We ran GGA-PBEsol on CoZrScSi2 in No. 12 and found that its θ_D^el is 565.9 K.
When Ru3Nb3GeSi2 in No. 189 is calculated with GGA-PBEsol, the θ_D^el is 463.2 K.